Calculated properties

compound, space group, method, remark, ΔE_f [eV atom⁻¹]
Rh5CuAl6, Cmmm, GGA-PBEsol, -, -0.93
tetragonal CrNi₆Sb, P4/mmm, r²SCAN, doubtful: it includes the strain energy of another functional's geometry, -0.03
orthorhombic Au₂BiIn, Pmmm, DFT-LDA, -, -0.06
rhombohedral Cu₃Ge₆LiNa₂, R32, r²SCAN+rVV10, doubtful: it includes the strain energy of another functional's geometry, 0.18